r2SCAN+rVV10 gives KNbOBr4 (space group C2) a nearest neighbours (Nb–O) of 1.76 Å, a nearest neighbours (Nb–Br) of 2.55 Å and a nearest neighbours (K–Br) of 3.30 Å.
DFT-r2SCAN gives PN2H (space group P212121) a nearest neighbours (N–H) of 1.02 Å and a nearest neighbours (P–N) of 1.59 Å.
DFT-r2SCAN predicts that La2Ni4GaSb3 (space group P-4m2) has a nearest neighbours (Ni–Ga) of 2.50 Å, a nearest neighbours (Ni–Sb) of 2.50 Å and a nearest neighbours (La–Sb) of 3.31 Å.
DFT-r2SCAN predicts that LaCuMgFeO6 (space group Pc) has a nearest neighbours (Fe–O) of 1.81 Å, a nearest neighbours (Cu–O) of 1.91 Å, a nearest neighbours (Mg–O) of 2.09 Å and a nearest neighbours (La–O) of 2.32 Å.